Computed values

1. tetragonal rutile vanadium dioxide(100) surface, film 11.4 angstroms in thickness: GGA-PBEsol (remark: doubtful) mean density of states in a window of roughly ±0.2 eV centred on EF 0.684 states/eV per atom
2. MoReS4 (space group No. 12), sheet, layer count 2: DFT-LDA mean density of states in a window of roughly ±0.2 eV centred on EF 0.460 states/eV per atom